Calculated properties

| Crystal | Case | Method | Remark | Result |
|---|---|---|---|---|
| adsorbate-free GaSb(110) | etch step *SbH2 + *SbH → *Sb + SbH3(g) (SbH3 forming from SbH2 and a neighbouring SbH; once the site has reacted with 3 HCl), simulation cell of 1.58 nm² | r2SCAN+rVV10 | not checked against measurements; the initial surface may have a lower form; the path doesn't form the gaseous product | energy barrier 1.48 eV |
| HfF4 surface with (100) orientation | ligand transfer F* + AlCl3 → Cl* + AlFCl2, which hands Cl to a top Hf atom (originally bonded to 6 F), surface area of 1.52 nm² per cell | RPBE//r2SCAN+rVV10 | r2SCAN+rVV10 missed its lab check on barriers | reaction barrier with respect to the adsorbed reactant 0.34 eV; transition-state energy vs. reactants at infinite separation -0.05 eV; E_TS − E_products(ads) 0.20 eV |
| β-Si3N4(0001) terminated with 6.0 NH2 and 6.0 NH groups per nm² | reaction B-N-H* + SiH2Cl2 → B-N-SiH2Cl* + HCl (next cycle's ligand exchange; following N-H* + BCl3 → N-BCl2* + HCl and then N-BCl2* + NH3 → N-BCl(NH2)* + HCl and then N-BCl(NH2)* + NH3 → N-B(NH2)2* + HCl; the grafted B is bonded to one NH of the surface), in-plane supercell area of 1.50 nm² | r2SCAN+rVV10 | this method missed its lab check on barriers | ΔE‡ relative to the adsorbed reactants 0.46 eV; relative energy of the TS (separated reactants = 0) -0.21 eV; transition-state energy relative to the adsorbed products 0.75 eV; overall energy barrier including desorption (largest rise from any state to a subsequent one) 1.20 eV |
| amorphous LaAlO3 | reaction Al-O + H2S → Al-SH + H-O of one molecule with one Al-O bond, at one 1.73 Å bond picked for a low transition state, with the attacked Al bonded to 4 O, and the leaving O to 2 Al and 1 La at angles of 114° and 138° to the bond | rev-vdW-DF2 on r2SCAN+rVV10 geometries | barely checked against measurements; a learned potential made the glass; other bonds change too; probably about 0.2 eV too low, to judge by coupled cluster on molecules; the search is unsure in glasses with a metal; the attacked bond doesn't fully break | barrier to reaction from the molecule's energetically most favourable state beside the bond 0.06 eV |
| amorphous SiO2 with 1.4 × 10¹⁴ free OH groups/cm² | etch step (*O)3Si(OH) + HF(g) + HF(g) → (*O)2SiF(OH) + *OH + HF(g) (HF breaking the Si-O back bond, with a second HF as the proton's relay), Si center with Si-O distances of 1.62, 1.63, 1.65 and 1.66 Å before reaction, 1.66 Å bond cleaved, 1.45 nm² simulation cell | HSE06-D3(BJ)//r2SCAN+rVV10 | r2SCAN+rVV10 missed its lab check on barriers; a higher saddle may lie on the way; one patch of a glass that a learned potential made; one site of one small amorphous model; the barrier may be largely the molecule's release from another site; the surface is metastable, as it has a lower form | reaction barrier measured from the adsorbed initial state 1.05 eV |
| TiO2 (rutile, P4₂/mnm, clean (110) surface) | ligand transfer O* + SiF4 → O-SiF3* + F*, which hands F to a top Ti atom (originally bonded to 5 O), surface area of 1.15 nm² per cell | HSE06-D3(BJ)//r2SCAN+rVV10 | not checked against measurements; sensitive to the slab's thickness | reaction barrier with respect to the adsorbed reactant 0.36 eV; transition-state energy vs. reactants at infinite separation -0.29 eV; reverse activation energy 1.33 eV; overall activation barrier (maximum energy increase from any state to a subsequent one) 0.36 eV |
| pristine α-Al2O3(0001) | etch step CH3Cl(g) → CH3 (on 1 O) + Cl (on 1 Al), with the surface's O-Al and O-Al formed (CH3Cl breaking its C-Cl bond), surface area of 1.37 nm² per cell | r2SCAN+rVV10 | not checked against measurements | reaction barrier with respect to the adsorbed reactant 1.12 eV; transition-state energy vs. reactants at infinite separation 0.16 eV; reverse activation energy 2.04 eV |
| Si(110):H (1 H per top Si) | etch step (*Si)Si(OH)3 + H2O(g) → *SiH + Si(OH)4(g) (H2O breaking the last Si-Si back bond; once the site has reacted with 2 H2O), simulation cell of 1.25 nm² | HSE06-D3(BJ)//r2SCAN+rVV10 with a CCSD(T) cluster correction | r2SCAN+rVV10 missed its lab check on barriers | reaction barrier measured from the adsorbed initial state 1.23 eV; relative TS energy (separated reactants = 0) 0.79 eV |
| (2×1) Si0.5Ge0.5(100) with one hydrogen atom chemisorbed on each atom of the surface dimers | etch step (*Ge)(*Si)Ge(OH)2 + H2O(g) + H2O(g) → (*Ge)Ge(OH)3 + *SiH + H2O(g) (H2O breaking the Ge-Si back bond, with a second H2O as the proton's relay; once the site has reacted with 1 H2O), the Ge atom with initial neighbours O 1.79 Å, O 1.80 Å, Si 2.40 Å, Ge 2.44 Å, cleaving its 2.40 Å bond, 1.22 nm² slab cell | HSE06-D3(BJ)//r2SCAN+rVV10 | r2SCAN+rVV10 missed its lab check on barriers; a lower path may exist; one random arrangement of the alloy | reaction barrier measured from the adsorbed initial state 2.38 eV; relative TS energy (separated reactants = 0) 1.37 eV; transition-state energy relative to the adsorbed products 1.46 eV |
| hydroxylated rutile SnO2(110) with 4.7 terminal OH and 4.7 μ-OH per nm² | reaction O-H* + ZnMe2 → O-ZnMe* + CH4 (first ligand exchange), A = 1.29 nm² per surface cell | RPBE//r2SCAN+rVV10 | r2SCAN+rVV10 missed its lab check on barriers; sensitive to the slab's thickness | activation energy with respect to the adsorbed reactant 0.51 eV; saddle-point energy relative to the separated reactants 0.85 eV; barrier for the back reaction of the adsorbed products 1.70 eV; overall energy barrier including desorption (largest rise from any state to a later one) 0.85 eV |
| 4H-SiC(0001) with every top Si atom capped by one OH | reaction O-H* + Ti(NMe2)4 → O-Ti(NMe2)3* + HNMe2 (first ligand exchange), A = 0.98 nm² per surface cell | RPBE//r2SCAN+rVV10 | r2SCAN+rVV10 missed its lab check on barriers; on the hexagonally stacked one of this polytype's two terraces | activation energy with respect to the adsorbed reactant 0.56 eV; saddle-point energy relative to the separated reactants 1.23 eV; barrier for the back reaction of the adsorbed products -0.59 eV |
| H-covered Ge(001)-2×1 | reaction CH3(g) + H* → CH4(g) (abstraction by a radical) at a surface Ge atom, 2.56 nm² cell | r2SCAN+rVV10 | this method missed its lab check on barriers | activation energy with respect to the adsorbed reactant 0.05 eV; saddle-point energy relative to the separated reactants -0.08 eV; barrier for the back reaction of the adsorbed products 1.54 eV; overall energy barrier including desorption (largest rise from any state to a later one) 0.12 eV |
| GaN (10-10) surface, otherwise clean | reaction CH3* + H* → CH4(g) (recombinative desorption) at two top atoms that face each other across a trough (Ga-CH3 and N-H), A = 1.32 nm² per surface cell | HSE06-D3(BJ)//r2SCAN+rVV10 | r2SCAN+rVV10 missed its lab check on barriers | activation barrier 1.58 eV; barrier for the back reaction of the adsorbed products 0.70 eV |
| F-covered bixbyite In2O3(111) with 3.4 F atoms per nm² | ligand transfer F* + AlCl(CH3)2 → CH3* + AlFCl(CH3), which hands CH3 to a top In atom (originally bonded to 3 O and 3 F; already with 2 CH3 in place of as many F; already 2.7 Å from its original site), surface area of 1.78 nm² per cell | HSE06-D3(BJ)//r2SCAN+rVV10 | r2SCAN+rVV10 missed its lab check on barriers; the barrier may be largely the molecule's release from another site; the reagent may bind far more strongly at the surface's O | reaction barrier with respect to the adsorbed reactant 1.62 eV |
| clean AlSb(110) | reaction PH3(g) → PH2* + H* (dissociative adsorption; PH2 goes to the Al atom and H to the Sb atom) at two bonded surface atoms (bare Al and bare Sb), 1.61 nm² cell | RPBE//r2SCAN+rVV10 | r2SCAN+rVV10 missed its lab check on barriers | activation energy with respect to the adsorbed reactant 1.23 eV; saddle-point energy relative to the separated reactants 0.80 eV; reverse activation energy 0.53 eV |
| β-ZrF4 (-111) surface | ligand transfer F* + B(CH3)3 → CH3* + BF(CH3)2, which hands CH3 to a top Zr atom (originally bonded to 6 F), surface area of 1.80 nm² per cell | RPBE//r2SCAN+rVV10 | r2SCAN+rVV10 missed its lab check on barriers; a lower path may exist | reaction barrier with respect to the adsorbed reactant 1.27 eV; transition-state energy vs. reactants at infinite separation 1.53 eV; E_TS − E_products(ads) 0.20 eV; overall barrier including desorption (largest rise from any state to a later one) 1.53 eV |
| clean InN (11-20) | reaction GeH4(g) → GeH3* + H* (dissociative adsorption; GeH3 goes to the N atom and H to the In atom) at two bonded surface atoms (bare In and bare N), A = 1.40 nm² per surface cell | RPBE//r2SCAN+rVV10 | r2SCAN+rVV10 missed its lab check on barriers | activation energy with respect to the adsorbed reactant 0.71 eV; saddle-point energy relative to the separated reactants 0.85 eV; reverse activation energy 1.48 eV; effective energy barrier (largest climb from any state to any later state on the path) 0.85 eV |
| fluorinated beta-Ga2O3(010), 11.6 F/nm² | ligand transfer F* + SiH2Cl2 → Cl* + SiH2FCl, which hands Cl to a top Ga atom (originally bonded to 3 F and 2 O), surface area of 1.37 nm² per cell | ωB97M-V//r2SCAN+rVV10 | r2SCAN+rVV10 missed its lab check on barriers; a lower path may exist; the surface is metastable, as it has a lower form | reaction barrier with respect to the adsorbed reactant 0.06 eV; transition-state energy vs. reactants at infinite separation -0.76 eV; E_TS − E_products(ads) 0.20 eV |
| bare Ta(110) | reaction InMe3 → InMe2* + Me* (dissociative adsorption), 1.23 nm² cell | r2SCAN+rVV10 | this method missed its lab check on barriers | activation energy with respect to the adsorbed reactant 0.01 eV; saddle-point energy relative to the separated reactants -2.55 eV; reverse activation energy 1.05 eV |
| amorphous Al2SiO5 | reaction Si-O + HCl → Si-Cl + H-O of one molecule with one Si-O bond, mean over 2 typical bonds | r2SCAN on r2SCAN+rVV10 geometries | barely checked against measurements; a learned potential made the glass; probably about 0.2 eV too low, to judge by coupled cluster on molecules; the search is unsure in glasses with a metal; many such bonds gave no path; the molecule may have easier ways to react; at some sites it includes the molecule's move from another atom, where it may react more easily | barrier to reaction from the molecule's energetically most favourable state beside the bond 2.16 eV |
| pristine Ir(111) surface | reaction OMe* → H2C=O* + H* (ligand's decomposition on a metal; following MeOH → OMe* + H), A = 1.02 nm² per surface cell | r2SCAN+rVV10 | - | activation barrier 0.25 eV; reverse activation energy 0.20 eV |